Task: estimate the DFT-r2SCAN result for Rb2NaLi3H6 (No. 5).
Answer: mean distance from Na to its 5 nearest neighbours 2.222 Å and mean distance from Li to its 5 nearest neighbours 2.066 Å

Q: What does DFT-r2SCAN give for Na4SiCN4 (No. 12)?
A: The mean distance from Na to its 5 nearest neighbours is 2.536 Å.